Pb3Ge7C2 (space group Cm) / DFT-PBEsol / DOS near EF (about ±0.4 eV) 0.327 states/eV per atom
Cu3YBa2O8 (space group P4/mmm), (001) biaxial strain, ε∥ = +2%, ε⊥ = 0 / DFT (r2SCAN) / DOS near EF (about ±0.4 eV) 0.487 states/eV per atom / ΔE vs. the undeformed cell 10.65 meV atom⁻¹ / mean biaxial stress (tension positive) 7.071 GPa
VTi3O8 (space group P-4m2) / LAK (remark: doubtful) / DOS near EF (about ±0.4 eV) 0.227 states/eV per atom / spin polarisation of the electronic states near the Fermi level 99.56 %
Ti2Ni2GeSi (space group Pmn21) / DFT-PBE (remark: doubtful: the average over energy may be far from the value at the Fermi level itself, and can even change the other way) / DOS near EF (about ±0.4 eV) 0.508 states/eV per atom
SnPb3C2 (space group P-3m1) / DFT (r2SCAN) / DOS near EF (about ±0.4 eV) 0.390 states/eV per atom
Ta3CN2 (space group Amm2) / r2SCAN+rVV10 / DOS near EF (about ±0.4 eV) 0.225 states/eV per atom
SnInCuO4 (space group Pmc2_1) / DFT (r2SCAN) (remark: doubtful) / DOS near EF (about ±0.4 eV) 0.107 states/eV per atom
Ni7Hf4Ge6 (space group Im-3m), +1.6% [001] uniaxial strain, lateral dimensions fixed / DFT-PBEsol / DOS near EF (about ±0.4 eV) 0.746 states/eV per atom / ΔE vs. the undeformed cell 2.630 meV atom⁻¹ / tension-positive uniaxial stress 3.947 GPa